amorphous SiO$_2$ with 4.1 OH per 100 Å² of surface, reaction O-H* + HfCl4 → O-HfCl3* + HCl at a full inhibitor layer of (dimethylamino)trimethylsilane (bound by SiMe3(NMe2) + H* → SiC3H9* + C2H7N; 2.8 per nm²), 1.45 nm² supercell by optB88-vdW//r2SCAN+rVV10 (remark: not checked against measurements; one patch of a glass that a learned potential made; the slab has a lower form) => ΔE$_{TS}$ (vs. separated reactants) 0.65 eV, reaction barrier from the adsorbed state 1.31 eV, transition-state destabilization by the inhibitor (positive if raised), inhibited minus uninhibited surface at their respective best sites 1.34 eV, final-state energy with products adsorbed, relative to reactants at infinite separation 0.01 eV, ΔE, separated reactants → separated products 0.32 eV